Calculated properties

* cubic BaFeO<sub>3</sub> in Pm-3m: HISS calculated E<sub>g</sub> 0.0 eV
* Ti<sub>3</sub>O in R-3c: HISS calculated E<sub>g</sub> 0.0 eV